Calculated properties

optB88-vdW//rev-vdW-DF2 predicts that Mo(NH)I* → MoNI* + H* on the Mo/N-terminated β-Mo₂N(001) surface (remark: this method puts whole depositions too far uphill; the program warned about an electronic state) has an energy change of the surface reaction, each species adsorbed on its own of -0.02 eV.